compound & system & theory & remark & Gibbs free energy of the product complex relative to the separated reactants at 25 °C [kJ/mol] \\
\hline
HO2⁻-mediated cleavage of the Si-N bond of the silicon nitride cluster model Si(NH2)(OH)2-NH2 in water, the O-O bond of HO2⁻ staying intact & associative attack at 1 molar etchant, with 3 more water molecules included explicitly & ωB97M-V/C-PCM//B3LYP-D4 & this method missed its lab check & -32.0 \\
the aqueous cleavage of the Si-O bond of SiF3-OSi(OH)3 (a cluster model of SiO2) by water & no further explicit waters, etchant at 1 mol/L, associative path & ωB97M-V/C-PCM//B3LYP-D4 & this method missed its lab check & 19.1 \\
the aqueous cleavage of the Si-N bond of Si(OH)3-NHSi(OH)3 (a cluster model of silicon nitride) by HO2⁻ (keeping its O-O bond) & 3 further explicit waters, etchant at 1 mol/L, associative path & ωB97M-V/SMD//B3LYP-D4 & this method missed its lab check & -43.1 \\
aqueous cleavage of the Si-O bond of SiF-O at a corner of the cube Si8O12, whose other corners bear H (a cluster model of SiO2) by HF & associative attack at 1 molar etchant, with 3 more water molecules included explicitly & PBE0-D3(BJ)/SMD//B3LYP-D4 & this method missed its lab check & 28.6 \\
Si-Si bond cleavage in Si(SiH3)(OH)2-SiH3 (a cluster model of silicon) by OH⁻ in aqueous solution & 1 M etchant, no further explicit water, associative path & DLPNO-CCSD(T)/CBS//B3LYP-D4 plus ωB97M-V/SMD solvation & this method missed its lab check; with so few waters the separated reactants lie too high, so the etchant seems too reactive & -154.0 \\
H3PO4-induced splitting of TaO(OH)2-OTaO(OH)2 (Ta2O5 model cluster) at its Ta–O bond under aqueous conditions & 2 added explicit waters, c(etchant) = 1 mol/L, via initial addition of the new group to the metal & PBE0-D3(BJ)/SMD//B3LYP-D4 & this method missed its lab check; includes the metal's uptake of water; the metal may hold too few waters; forms with a further bridge, which can be much lower, were left out & -52.5 \\
hydrolysis of the Si-P bond of SiF3-PH2 (a cluster model of phosphorus-doped silicon) in aqueous solution & associative route in pure H₂O, 3 explicit waters in addition to the reactants & r2SCAN-D4/SMD//B3LYP-D4 & this method missed its lab check & -62.9 \\
aqueous cleavage of the Si-P bond of SiH2(OH)-PH2 (a cluster model of phosphorus-doped silicon) by water (helped by NH3) & associative attack at 1 molar etchant, with 3 more water molecules included explicitly & PBE0-D3(BJ)/SMD//B3LYP-D4 & this method missed its lab check & -50.4 \\
HF2⁻-mediated Ga–O bond scission in the Ga2O3 model cluster Ga(OH)2(H2O)-OGa(OH)2(H2O) in water & 3 added explicit waters, c(etchant) = 1 mol/L, via initial addition of the new group to the metal & LC-ωPBE-D3(BJ)/SMD//B3LYP-D4 & this method missed its lab check; includes the metal's uptake of water; the metal may hold too few waters; forms with a further bridge, which can be much lower, were left out & -10.2 \\
the aqueous cleavage of the Sc-N bond of ScF2(H2O)-NHSc(OH)2(H2O) (a cluster model of ScN) by HF2⁻ & 3 further explicit waters, etchant at 1 mol/L, a path on which the metal first binds the new group & ωB97M-V/SMD//B3LYP-D4 & this method missed its lab check; includes the metal's uptake of water; the metal may hold too few waters; forms with a further bridge, which can be much lower, were left out & -212.4 \\
aqueous etch step in which the Si-O bond of the Zr-silicate cluster SiF3-OZr(OH)3 is acid-hydrolyzed with H3O⁺ & associative attack at 1 molar etchant, with 3 more water molecules included explicitly & ωB97M-V/C-PCM//B3LYP-D4 & this method missed its lab check; includes the metal's uptake of water; the metal may hold too few waters; forms with a further bridge, which can be much lower, were left out & -36.5 \\
aqueous-phase attack of the HF2⁻ ion that cleaves the Si–N bond of SiF3-NHSiH3 (a cluster representing silicon nitride) & associative attack at 1 molar etchant, with 2 more water molecules included explicitly & ωB97M-V/C-PCM//B3LYP-D4 & this method missed its lab check & -70.0 \\